[r2SCAN on r2SCAN+rVV10 geometries] bare Co(0001), S atom (in C6H5S; bonded to C, and to 2 Co of the surface) of reacted PhSH (split into C6H5S (on Co) and H (on Co)), coverage 1.19 per nm² (remark: other products may be lower): S Bader charge (ground state) = -0.27 e, atoms-in-molecules (AIM) charge on S with the core vacancy present and its charge counted = -0.28 e, extra electrons in the adsorbate's Bader volumes with the core hole relative to the ground state (overestimate of charge transfer) = 0.81
[r2SCAN on r2SCAN+rVV10 geometries] H-terminated Si(100)-(2×1) (one H per dimer atom), S atom (in ClOS; bonded to O and Cl) of reacted SOCl2 (split into ClOS (on Si) and Cl (on Si)), adsorbed at an areal density of 0.85/nm² (remark: other products may be lower): S Bader charge (ground state) = 0.82 e
[r2SCAN (VASP)] SiC (P63mc), S on Si's site at the single Shockley stacking fault (3,1) on (0001), 4H polytype, Zhdanov numbers counted towards the Si face, charge 0: net atomic charge of S from Bader analysis, site nearest the fault plane = 0.1 e, d_min(S–C) at the site closest to the fault plane = 1.801 Å, off-center displacement of S at the site closest to the fault plane = 0.55 Å, Q_Bader(S), far from the fault = 0.3 e, minimum S–C distance far from the fault plane = 1.804 Å, off-site shift Δr(S) at a site remote from the fault = 0.25 Å
[r2SCAN meta-GGA] α-quartz SiO2 (P3221), Mg on Si's site next to S on O's site, charge 0, atom: S with 1 O at 1.74 Å and 1 Si at 2.16 Å, part of the defect: net Bader charge on S in the ground state = -0.13 e
[r2SCAN meta-GGA] cubic CoAl (Pm-3m), S(i) migration, at the highest-energy saddle point for 3D diffusion, S coordinated by 2 Co and 3 Al (remark: run without spin, though r2SCAN would give the crystal moments): QTAIM atomic charge q(S) = -1.62 e, volume of the S atom's Bader basin = 15.5 Å3
[r2SCAN meta-GGA] cubic W (Im-3m), S(i), lowest-energy site, S coordinated by 6 W: QTAIM atomic charge q(S) = -1.34 e, volume of the S atom's Bader basin = 12.7 Å3
[r2SCAN on r2SCAN+rVV10 geometries] bare monoclinic-phase HfO2 (001) substrate, S atom (in SH; bonded to H, and to Hf of the surface; accepting an H bond from O) of reacted H2S (split into SH (on Hf) and H (on O)), adsorbed at an areal density of 0.95/nm² (remark: the surface is metastable, as it has a lower form; other products may be lower): S Bader charge (ground state) = -0.54 e, atoms-in-molecules (AIM) charge on S with the core vacancy present and its charge counted = -0.33 e, extra electrons in the adsorbate's Bader volumes with the core hole relative to the ground state (overestimate of charge transfer) = 0.28